DFT results

Task: estimate the one-shot HSE06 on r²SCAN+rVV10 orbitals and geometries result for a slab model of the orthorhombic Pca21 Hf$_{0.5}$Zr$_{0.5}$O$_{2}$ (011) surface (free-standing, 8 cation layers) (polar c axis, layer-by-layer Hf/Zr ordering, 3 adsorbed HF per face per 37 Å² surface unit cell) (remark: not checked against measurements; includes the effect of the field from its faces' net charge).
Answer: surface excess energy per unit area relative to the parent crystal and gaseous HF at 0 K, averaged over both sides -0.713 J m-2 and energy with respect to the bulk monoclinic (P21/c) phase and isolated HF at 0 K -142.5 meV per cation

Task: estimate the PBEsol on r²SCAN+rVV10 geometries result for a slab model of the orthorhombic Pca21 ZrO$_{2}$ (001) surface (free-standing, 6 cation layers) (ε$_{biaxial}$ = -3%, bare slab, polar axis ∥ [001], +/− faces defined by as-cut P) (remark: not checked against measurements; the film left that phase as it relaxed, and what it became depends on the search).
Answer: surface excess energy per unit area, averaged over both sides and referenced to the equally strained crystal 1.289 J m-2, energy above the unstrained bulk P21/c phase 463.2 meV per cation and difference in vacuum energy level, positively poled face minus negatively poled face 0.00 eV

Q: What does PBEsol on r²SCAN+rVV10 geometries give for a slab model of the orthorhombic Pca21 HfO$_{2}$ (011) surface (free-standing, 8 cation layers) (ε$_{biaxial}$ = +3%, bare slab, polar axis ∥ [001], +/− faces defined by as-cut P) (remark: not checked against measurements; the film left that phase as it relaxed, and what it became depends on the search)?
A: The surface excess energy per unit area, averaged over both sides and referenced to the equally strained crystal is 1.370 J m-2, the energy above the unstrained bulk P21/c phase is 545.9 meV per cation and the difference in vacuum energy level, positively poled face minus negatively poled face is 0.00 eV.